Computed values

Within PBEsol on HSE06 geometries, a Mg–As defect pair (Mg_{Ga}–As_{N}) in GaN (charge 0, spin 1/2, about C3v symmetry, nucleus: Ga with 3 N at 1.92 to 1.94 Å and 1 As at 2.29 Å, 2.29 Å from the atom with the most spin, mean of 3 alike) is found to have a ⁶⁹Ga quadrupole coupling constant of 10.9 MHz and a spin density integrated over the atom's Voronoi cell of 0.016 electrons.